Calculated properties

crystal	space group	case	method	result
Sn8S3Se5	C2/m	-	PET-MAD-S 1.6 (machine-learned potential)	bulk modulus 52 GPa
Nb2Pb4O9	P-3m1	under 4 GPa pressure	r²SCAN	change in volume -4.066 %